SeO2 (selenium dioxide) (P212121) by r2SCAN+rVV10 and r2SCAN (remark: signs depend on the cell's orientation) => d14 4.2 pC/N, d25 28.7 pC/N, d36 51.6 pC/N
LiGaSi (F-43m), holes by HSE06 + spin-orbit coupling => thermoelectric power at room temperature and a carrier density of 1e+18 cm⁻³ 465 μV K⁻¹, thermoelectric power at room temperature and a carrier density of 1e+19 cm⁻³ 274 μV K⁻¹, thermoelectric power at room temperature and a carrier density of 1e+20 cm⁻³ 110 μV K⁻¹, thermoelectric power at room temperature and a carrier density of 1e+21 cm⁻³ 25 μV K⁻¹
Cu2Rb3Cl7 (Ccce), at 300 kelvin by r2SCAN+rVV10 => a-axis lattice thermal conductivity of a single 100 nm grain 0.59 W/m-K, lattice thermal conductivity along the b axis within a single 100 nm grain 0.44 W/m-K, κL ∥ c (within one 100 nm grain) 0.58 W/m-K
2H-lanthanum dibromide by r2SCAN+rVV10 => single-axis rms displacement u_rms (La, 0 K) 0.039 Å, single-axis rms displacement u_rms (Br, 0 K) 0.049 Å